hybrid DFT (HSE06) predicts that CaRuGa₂ (010) [Pnma] (10.2 Å thin film) has a near-Fermi-level density of states (DOS, window half-width ≈ 0.2 eV) of 0.404 states/eV per atom.